[r2SCAN+rVV10] CrSSe₃TiZn [P4₁] (remark: the magnetic order is undecided): largest atom-resolved magnetic moment = 2.89 Bohr magnetons, saturation magnetisation μ_0M_s = 0.33 T, absolute DOS spin polarization at EF = 79 %, energy advantage of parallel spin alignment over the best alternative arrangement = 0.0 meV per magnetic atom
[r²SCAN] CoHf₄Pd₅Sn₄ [P-42m]: largest atom-resolved magnetic moment = 1.76 Bohr magnetons, saturation magnetisation μ_0M_s = 0.00 T, absolute DOS spin polarization at EF = 0.00 %, energy advantage of parallel spin alignment over the best alternative arrangement = -21 meV per magnetic atom
[r²SCAN] Al₄Co₈Fe₃Zr [Pm-3m]: largest atom-resolved magnetic moment = 2.98 Bohr magnetons, saturation magnetisation μ_0M_s = 0.98 T, absolute DOS spin polarization at EF = 100 %, energy advantage of parallel spin alignment over the best alternative arrangement = 133 meV per magnetic atom
[r2SCAN+U] Fe₂O₆W [Cc]: largest atom-resolved magnetic moment = 3.92 Bohr magnetons, saturation magnetisation μ_0M_s = 0.00 T, energy advantage of parallel spin alignment over the best alternative arrangement = -211 meV per magnetic atom